Simulation summary

O8 Sn1 Zr3 in I$\bar{4}$2m / r2SCAN meta-GGA / electronic dielectric constant: 4.94 / minimum optical phonon frequency at q = 0: 44 1/cm / highest Γ-point phonon frequency including LO–TO splitting: 746 1/cm / mean infrared-active phonon frequency: 77 1/cm
F6 Fe1 Ni2 in Pbcn / Boltzmann equation in r2SCAN+U / off-diagonal share of the phonon thermal conductivity at room temperature in an r2SCAN+U BTE calculation: 14.00 % / average phonon linewidth-to-frequency ratio at room temperature from the Boltzmann transport equation with r2SCAN+U: 2.20 %
Cu21 O1 Te16 in P1 / r2SCAN meta-GGA / middle principal plasma frequency normalised by the highest: 0.62 / integrated solar absorptance A$_{sol}$ of an optically flat surface: 54 % / luminous transmittance in daylight (10 nm film): 64 % / LSPR quality factor −ε′/ε″ (λ = 633 nm): 0.00 / reflectance (633 nm): 25 % / reflectance difference between polarizations at 633 nm: 6 points
Co1 Cu11 In4 S16 in P$\bar{4}$m2 / r2SCAN+rVV10 / middle principal plasma frequency normalised by the highest: 1 / integrated solar absorptance A$_{sol}$ of an optically flat surface: 64 % / luminous transmittance in daylight (200 nm film): 4 % / LSPR quality factor −ε′/ε″ (λ = 555 nm): 0.00 / reflectance (555 nm): 13 % / reflectance difference between polarizations at 555 nm: 2 points
B1 Ir2 in P4$_2$/mnm / HSE06 hybrid DFT / atomic volume: 12.3 Å3/atom
As2 Lu3 Se1 in Immm / r2SCAN+rVV10 / net magnetic moment μ: 0.00 μB per atom
Ca1 Hg2 Sc1 in Fm$\bar{3}$m / G0W0@r2SCAN / τ$_e$ at 2 eV (G₀W₀): 2.6 fs / electron inelastic mean free path λ at 2 eV in the G0W0 approximation: 1.0 nm / electron inelastic mean free path λ at 5 eV in the G0W0 approximation: 0.2 nm / G0W0 quasiparticle lifetime of holes 2 eV below the Fermi level: 2.4 fs / hole λ$_{inel}$ (2 eV, G₀W₀): 2.1 nm
ordered BeSe$_{0.5}$S$_{0.5}$ in P$\bar{4}$m2 / Boltzmann equation in the hybrid HSE06 / proportion of lattice thermal conductivity due to interband phonon tunnelling at room temperature (Boltzmann transport, HSE06): 0.08 % / highest-to-lowest directional ratio of lattice thermal conductivity κ$_l$ at room temperature obtained by solving the BTE with HSE06: 1.39 / lowest principal lattice thermal conductivity κ$_{lat}$ at room temperature with the HSE06 hybrid functional: 67.0 W/(m·K) / mean frequency-normalised phonon linewidth at room temperature from HSE06 Boltzmann transport: 0.24 % / orientationally averaged κ$_{ph}$ at room temperature from the BTE with HSE06 force constants: 84.21 W/(m·K)
In2 Ni3 Sn1 in P6/mmm / r2SCAN meta-GGA / resistivity ρ at 300 K: 9.5 micro-ohm cm
B3 Bi1 O6 in Pna2$_1$ / r2SCAN meta-GGA / calculated density: 6.22 g/cm^3 / energy above the convex hull of competing phases: 14 meV per atom / cohesion energy: 6.08 eV atom⁻¹; vs experiment: B3 Bi1 O6 (C2): density 4.896 g/cm³
ZnAl4 in I4/m / r2SCAN meta-GGA / atomic volume: 15.8 Å3/atom
Hf1 Lu3 Te4 in Pm$\bar{3}$m / r2SCAN+rVV10 / net magnetic moment μ: 0.00 μB per atom
B3 Be1 Hf2 in Pmm2 / r2SCAN meta-GGA / calculated density: 10.49 g/cm^3 / energy above the convex hull of competing phases: 12 meV per atom / cohesion energy: 6.73 eV atom⁻¹ / density of states at the Fermi energy: 0.22 per eV per atom
KMo2O4 in P1, temperature: 900, bands: hse06, carriers: electrons, doping: 19 / strained cells' levels (r2SCAN, without spin-orbit coupling) / electron DP constant: 1.5 eV
Cs2 Se4 W1 in Pnma / r2SCAN+rVV10 / bulk modulus K: 16 GPa
ordered MgSe$_{0.75}$S$_{0.25}$ in R3m / r2SCAN+rVV10 / net magnetic moment μ: 0.00 μB per atom
Al1 Au1 Se4 Zn2 in I$\bar{4}$2m / r2SCAN meta-GGA / computed lowest direct bandgap: 1.18 eV
Ga3 Li1 Mg6 in P6$_3$mc, wavelength: 300, thickness: 10 / PBEsol, from the optical spectrum / ω$_p$,intra: 3.94 eV
CuAu3Ga3AlTe8 in P-4, temperature: 600, bands: hse06, carriers: holes, doping: 19 / r2SCAN's bands fitted to HSE06's (with spin-orbit coupling) / E$_g$ of the adopted band structure in HSE06 with spin-orbit interaction: 0.64 eV
Ga4 Li1 Mg2 in I4/mmm / r2SCAN meta-GGA / enthalpy of formation: -0.12 eV atom⁻¹
Bi3 S6 Si1 in Cmc2$_1$ / r2SCAN+rVV10 / middle principal plasma frequency normalised by the highest: 0.97 / integrated solar absorptance A$_{sol}$ of an optically flat surface: 68 % / luminous transmittance in daylight (10 nm film): 58 % / LSPR quality factor −ε′/ε″ (λ = 633 nm): 0.00 / reflectance (633 nm): 27 % / reflectance difference between polarizations at 633 nm: 3 points
ordered CdSe$_{0.25}$S$_{0.75}$ in I$\bar{4}$2m, (0 0 1) slab / r2SCAN meta-GGA / surface energy: 0.58 J/m^2
Ba1 Ga2 O4 in P$\bar{3}$1m, (11$\bar{2}$2) slab / r2SCAN meta-GGA / surface energy: 1.06 J/m^2
As1 S3 Tl3 in R3m, (01$\bar{1}$1) slab / r2SCAN+rVV10 / surface energy: 0.36 J/m^2